fluorinated wurtzite ZnO(10-10), with 11.9 F per nm², surface Zn atom (bonded to 3 O and 2 F; 1.4 Å below the adsorbate-free surface's top heavy atom) beside intact adsorbed iPrOH, coverage 0.75 per nm²; r²SCAN ΔSCF on r²SCAN+rVV10 geometries (remark: its lab check passed, but had no case like this; the surface is metastable, as it has a lower form; its calibration, in a metal, may not carry over; a bond of the surface opens); BE(Zn 2p3/2) relative to E_vac of the surface prior to adsorption (single-line experimental calibration) 1028.07 eV